{"formula": "Li2CdSnTe4", "sg": "I-4", "xc": "HSE06+D3", "calculated bandgap [eV]": 1.84}
{"formula": "shandite-type Co3InSnS2", "xc": "DFT-HSE06", "calculated bandgap [eV]": 0.70}